r2SCAN+D3(BJ) predicts that C<sub>2</sub>H<sub>3</sub>P in Cmc2<sub>1</sub>, #36 has a lowest optical phonon at the zone centre (negative if imaginary) of 65.03 cm⁻¹.

rMS-RPBEl predicts that VCoGe in F-43m has a formation energy of -0.4 eV/atom.